First-principles data

1. intergranular Ag in bcc Mo (Σ19 (116)[1-10] symmetric tilt boundary), occupying Mo lattice sites, 1.63 solutes per nm²: DFT-r2SCAN nearest-neighbour Ag–Mo spacing (minimum) 2.74 Å, Q_Bader of solute Ag -0.38 e, change in grain boundary normal expansion with respect to the clean boundary 0.02 Å